DFT results

We ran r2SCAN+U on TiVO4 (C2) and found that its Ti 3d PDOS per atom integrated over occupied states is 1.9, its titanium 3d band centre (filled states only, valence band top at zero) is -4.79 eV, its V 3d PDOS per atom integrated over occupied states is 2.9, its vanadium 3d band centre (filled states only, valence band top at zero) is -3.80 eV, its O 2p PDOS per atom integrated over occupied states is 4.9 and its oxygen 2p band centre (filled states only, valence band top at zero) is -3.99 eV.
When CrAlB (Cmcm) is calculated with r2SCAN, the Cr 3d PDOS per atom integrated over occupied states is 5.4, the normalized first moment of the occupied Cr 3d projected density of states about EF is -2.54 eV, the Al 3p PDOS per atom integrated over occupied states is 2.1, the normalized first moment of the occupied Al 3p projected density of states about EF is -4.89 eV, the B 2p PDOS per atom integrated over occupied states is 2.5 and the normalized first moment of the occupied B 2p projected density of states about EF is -5.74 eV.
When Sc3Pd (Cmcm) is calculated with r2SCAN, the Sc 3d PDOS per atom integrated over occupied states is 1.8, the normalized first moment of the occupied Sc 3d projected density of states about EF is -1.29 eV, the Pd 4d PDOS per atom integrated over occupied states is 9.3 and the normalized first moment of the occupied Pd 4d projected density of states about EF is -3.84 eV.
When LaNbO4 (I41/amd) is calculated with r2SCAN, the La 5d PDOS per atom integrated over occupied states is 1.1, the lanthanum 5d band centre (filled states only, valence band top at zero) is -2.03 eV, the La 4f PDOS per atom integrated over occupied states is 0.2, the lanthanum 4f band centre (filled states only, valence band top at zero) is -1.14 eV, the Nb 4d PDOS per atom integrated over occupied states is 2.7 and the niobium 4d band centre (filled states only, valence band top at zero) is -2.57 eV.
We ran r2SCAN on SrIrPdGa2 (I-4m2) and found that its Ga 4p PDOS per atom integrated over occupied states is 2.3 and its normalized first moment of the occupied Ga 4p projected density of states about EF is -2.92 eV.
We ran r2SCAN on Hf6FePt2 (Amm2) and found that its Hf 5d PDOS per atom integrated over occupied states is 3.0, its normalized first moment of the occupied Hf 5d projected density of states about EF is -2.12 eV, its Fe 3d PDOS per atom integrated over occupied states is 7.0, its normalized first moment of the occupied Fe 3d projected density of states about EF is -1.96 eV, its Pt 5d PDOS per atom integrated over occupied states is 8.8 and its normalized first moment of the occupied Pt 5d projected density of states about EF is -4.06 eV.
When potassium tetraamidozincate (P-1) is calculated with r2SCAN, the H 1s PDOS per atom integrated over occupied states is 0.4 and the hydrogen 1s band centre (filled states only, valence band top at zero) is -6.07 eV.
We ran r2SCAN+rVV10 on C6H11N2O4P (C2221) and found that its C 2p PDOS per atom integrated over occupied states is 2.6, its carbon 2p band centre (filled states only, valence band top at zero) is -4.80 eV, its H 1s PDOS per atom integrated over occupied states is 0.7, its hydrogen 1s band centre (filled states only, valence band top at zero) is -4.98 eV, its P 3p PDOS per atom integrated over occupied states is 1.8 and its phosphorus 3p band centre (filled states only, valence band top at zero) is -6.41 eV.
We ran r2SCAN on RbSnPO4 (P21/m) and found that its P 3p PDOS per atom integrated over occupied states is 1.1, its phosphorus 3p band centre (filled states only, valence band top at zero) is -5.34 eV, its O 2p PDOS per atom integrated over occupied states is 5.0 and its oxygen 2p band centre (filled states only, valence band top at zero) is -3.16 eV.
When RbSrBiBr6 (P-31c) is calculated with r2SCAN+rVV10, the Rb 4p PDOS per atom integrated over occupied states is 6.0, the rubidium 4p band centre (filled states only, valence band top at zero) is -8.99 eV, the Bi 6s PDOS per atom integrated over occupied states is 2.0, the bismuth 6s band centre (filled states only, valence band top at zero) is -9.03 eV, the Bi 6p PDOS per atom integrated over occupied states is 2.0 and the Br 4p PDOS per atom integrated over occupied states is 5.6.
We ran r2SCAN+rVV10 on half-Heusler NdPdBi and found that its Nd 5d PDOS per atom integrated over occupied states is 2.2, its neodymium 5d band centre (filled states only, valence band top at zero) is -2.58 eV, its Pd 4d PDOS per atom integrated over occupied states is 9.3, its palladium 4d band centre (filled states only, valence band top at zero) is -3.48 eV, its Bi 6s PDOS per atom integrated over occupied states is 1.6 and its bismuth 6s band centre (filled states only, valence band top at zero) is -11.26 eV.
When MnHfF6 (Fm-3m) is calculated with r2SCAN+U, the Mn 3d PDOS per atom integrated over occupied states is 5.1, the manganese 3d band centre (filled states only, valence band top at zero) is -1.25 eV, the Hf 5d PDOS per atom integrated over occupied states is 1.4, the hafnium 5d band centre (filled states only, valence band top at zero) is -5.04 eV, the F 2p PDOS per atom integrated over occupied states is 5.6 and the fluorine 2p band centre (filled states only, valence band top at zero) is -4.12 eV.